Computed values

crystal  symmetry  system  theory  remark  result
ScNbO4  Cmc21  +2.4% biaxial strain in the (001) plane  HSE06  -  lowest optical phonon at the zone centre (negative if imaginary) 12.02 cm⁻¹
In2SSe2  C2/m, monoclinic  -  PBEsol  without LO-TO splitting  top optical phonon 262 cm⁻¹
LaTe2  C2/m  +1.5% uniaxial strain along [100], other dimensions held  r2SCAN  doubtful  static permittivity 22.7
LiBSe2  I-42d  at 3 GPa  BLYP  without LO-TO splitting  top optical phonon 576 cm⁻¹
Sn2GaLa2Ge  P-6m2, hexagonal  -  PBEsol  -  lowest optical phonon at the zone centre (negative if imaginary) -58.31 cm⁻¹
Al2GaInSb4  P-42m, tetragonal  -  r2SCAN  -  lowest optical phonon at the zone centre (negative if imaginary) 49.07 cm⁻¹
CoPt8  I4/mmm  at 5 GPa  HSEsol  -  volume 14.3 Å³ per atom
TaWRu  Amm2  -  HSE06  -  volume 15.7 Å³ per atom
Cd2Sn2S3Se  Cm  -  PBEsol  -  volume 22.3 Å³ per atom
Zn2Hg3Se2Te3  R3m, rhombohedral  -  PBE0  -  calculated band gap 0.59 eV
Zn3Au4Sn  Im-3m  -  PET-OMat-S (machine-learned potential)  -  volume 17.8 Å³ per atom
GeSn5C2  P3m1, trigonal  -  LDA  -  energy of formation 0.66 eV per atom
AgTa2  P4/nmm, tetragonal  in the Ta2Pd lattice  r2SCAN  -  density of states within about 0.2 eV of the Fermi level 0.570 states/eV per atom
Ag4K3RbSe4  I4mm, tetragonal  -  HSE06  -  highest zone-centre vibration of the computed cell 141.1 cm⁻¹; energy of mixing from KAgSe and RbAgSe in the P4/nmm structure 2.392 meV/atom
Cs3FBr2  P-3m1  -  DD-r2SCANH  -  calculated band gap 7.43 eV
AlNiHf2  Pmm2, orthorhombic  -  PBEsol  without LO-TO splitting  top optical phonon 342 cm⁻¹
AlCdRhIr  F-43m, cubic  -  PET-OMat-S (machine-learned potential)  -  bulk modulus 181 GPa
MgZr3Cu2NiAl2  Amm2  -  r2SCAN  -  resistivity at 300 K 67.8 μΩ cm
NiNb11  Immm, orthorhombic  -  r2SCAN  without LO-TO splitting  top optical phonon 238 cm⁻¹
Mo3WS8  P-6m2, hexagonal  -  LDA  -  energy of formation -1.08 eV per atom
CuGa7  Fm-3m  on the lattice of AgGa7  HSE12  without LO-TO splitting  top optical phonon 162 cm⁻¹
Ga3Ti4  P6/mmm, hexagonal  -  r2SCAN  -  volume 15.6 Å³ per atom
SnAg5  R32, rhombohedral  biaxially strained by +2.4% in the (10-10) plane  vdW-DF-cx  -  density of states within about 0.2 eV of the Fermi level 0.262 states/eV per atom; energy relative to the unstrained cell 8.444 meV/atom; mean in-plane stress, positive in tension 3.133 GPa
InSc2N3  Immm, orthorhombic  -  PBEsol  -  lowest optical phonon at the zone centre (negative if imaginary) 135.2 cm⁻¹; mean lattice thermal conductivity at 300 K 13.49 W/(m K); mean lattice thermal conductivity at 300 K with a single isotope of each element 13.50 W/(m K)